At the PBEsol on r²SCAN+rVV10 geometries level, a slab model of the orthorhombic Pca21 Hf$_{0.5}$Zr$_{0.5}$O$_{2}$ (111) surface (free-standing, 5 cation layers) (c-axis polarization, alternating hafnium and zirconium planes, uptake of 4 H$_{2}$O per face, negative face gaining 1 H⁺ from the positive face, both per 45 Å² cell) (remark: not checked against measurements) shows a surface energy (mean of both faces, relative to the crystal and free H2O at 0 K) of -0.39 J/m², an energy relative to the bulk monoclinic (P21/c) phase and free H2O at 0 K of -55.1 meV per cation, an energy of the crystal that it was cut from relative to the bulk monoclinic (P21/c) phase of 55.2 meV per cation and an energy change from the bare film (per cell, taking up H2O, negative if favorable) of -9.857 eV.
According to r²SCAN on HSE06 geometries, the Fe$_{\mathrm{Sn}}$ defect in tetragonal rutile tin dioxide (charge +1, spin 3/2, about D2h symmetry, nucleus: Sn with 6 O at 2.05 to 2.12 Å, 3.69 Å from the atom with the most spin, mean of 4 alike) (remark: the ground state is unsure; the isotropic part lacks core polarization) has an isotropic ¹¹⁹Sn hyperfine coupling a of -5.41 MHz and an axial ¹¹⁹Sn hyperfine coupling b (A∥ = a + 2b) of -0.56 MHz.